Simulation summary

compound	space group	case	method	remark	result
amorphous InGaZnO4 with 6.9 OH per nm²	-	C atom (bonded to 2 H, C and Al; one of 3 alike) of intact adsorbed AlEt3, coverage 0.86 per nm²	r²SCAN ΔSCF on r²SCAN+rVV10 geometries	its lab check passed, but had no case like this; one small patch, and a learned potential made the glass; the surface is metastable, as it has a lower form; at best metastable, as a reacted form is lower	C 1s BE (vs. E_vac of the adsorbate-free surface, one-point calibration to experiment) 287.84 eV
alpha-quartz SiO2	P3221	Ge on Si's site next to N on O's site, charge 0, spin 1/2, about C1 symmetry, nucleus: O with 2 Si at 1.60 to 1.61 Å, 2.66 Å from the atom with the most spin	HSE06	-	oxygen-17 hyperfine interaction tensor eigenvalue closest to zero -1.78 MHz; ¹⁷O principal hyperfine coupling constant (middle by magnitude) -2.27 MHz; ¹⁷O principal hyperfine coupling constant (largest in magnitude) -6.04 MHz; core-polarization contribution to the ¹⁷O isotropic hyperfine coupling constant 0.74 MHz